Simulation summary

Within LDA, Sn3Zn2O5 (I4/mmm) is found to have a lowest optical phonon at the zone centre (negative if imaginary) of -351.9 cm⁻¹.

Within SevenNet-0 (machine-learned potential), HfMoN2 (P4/mmm) (on the lattice of HfZrN2) is found to have a lowest optical phonon at the zone centre (negative if imaginary) of -240.7 cm⁻¹.

Within SevenNet-l3i5+D3(BJ) (machine-learned potential), HfZrO4 (Cmmm) (+4.5% shear strain between [100] and [010]) is found to have a lowest optical phonon at the zone centre (negative if imaginary) of 109.3 cm⁻¹.

Within GGA-PBEsol, Al2PAs (P3m1) (-2.4% uniaxial strain along [0001], other dimensions held) is found to have a lowest optical phonon at the zone centre (negative if imaginary) of 76.38 cm⁻¹ and a mean electronic relative permittivity of 8.915.